Simulation summary

| Compound | System | Theory | Remark | Average length of the bonds undergoing the stretching vibration [angstrom] |
|---|---|---|---|---|
| amorphous Si3N4 with 4.3 NH2 and 4.3 NH per nm² | band of the Si-N stretch of NH2 bonded to Si (mixed with the wag of NH2 bonded to Si; the lower in wavenumber of 2 such; one mode per cell) at the reacting site before the step N-H* + SiMe3(NMe2) → N-SiMe3* + HNMe2, 1.2 nm² cell | rev-vdW-DF2 | one small patch, and a learned potential made the glass | 1.751 |
| α-cristobalite SiO2(101) with 4.9 single silanols per nm² | band of the Si-O stretch of OH bonded to Si (the higher in wavenumber of 2 such; one mode per cell) at the reacting site after the step O-SiMe3* + SiH2(NEt2)2 → O-SiH2(NEt2)* + SiMe3(NEt2) (earlier: SiMe3(NMe2) binds at O-H and loses NMe2 as HNMe2), 1.6 nm² cell | GGA-PBEsol | the product may have lower forms | 1.621 |